Computed values

trigonal Cu3In2GaS3Se3 (P31m, No. 157) was studied in r2SCAN meta-GGA (remark: doubtful: it includes the strain energy of another functional's geometry), where its CuInSSe–CuGaSSe mixing energy (P3m1 endmembers as reference) equals -5.733 meV/atom. Within DFT-LDA, hexagonal Ti4InC2Sb(11-20) (P-6m2, No. 187) (4.8 Å film) (remark: doubtful: it includes the strain energy of another functional's geometry) is found to have a surface energy of 2.24 J/m2.